Compound, Symmetry, Case, Method, Remark, Result
RuAl, Pm-3m, "step along [001] on the (110) surface, unreconstructed, one layer high, from the vicinal (320) surface with terraces 10.5 Å wide, lowest-energy edge termination in PBEsol at midway chemical potentials, whose least coordinated atom is Al with 8 neighbours, with 0.5 more Al atoms per period than the crystal and its terraces would have", RPBE on rescaled PBEsol geometries, the same calculation in r2SCAN+rVV10 missed its lab check; the unreconstructed terrace may be unstable against steps, "step formation energy per period at chemical potentials midway between the elemental limits -256 meV; step energy per unit length at chemical potentials midway between the pure-element limits -84.8 meV/Å; E_step per period (Ru-rich, μ_Ru = μ of pure Ru) 59 meV; E_step per period (Al-rich, μ_Al = μ of pure Al) -571 meV"
cobalt disilicide (CoSi2), -, "non-close-packed step running along [11-2] on the (111) surface, fluorite structure, unreconstructed, terraces terminated by a complete Si-Co-Si trilayer, single-layer step, from vicinal (153) with terrace width 5.6 Å, third most stable edge termination in PBEsol at mid-range chemical potentials, lowest-coordinated atom 4-fold Co, Si deficit of 1 per period relative to bulk plus terraces", RPBE on rescaled PBEsol geometries, the same calculation in r2SCAN+rVV10 missed its lab check, "step formation energy per period at chemical potentials midway between the elemental limits 1737 meV; step energy per unit length at chemical potentials midway between the pure-element limits 263.4 meV/Å; E_step per period (Co-rich, μ_Co = μ of pure Co) 1419 meV; E_step per period (Si-rich, μ_Si = μ of pure Si) 2055 meV"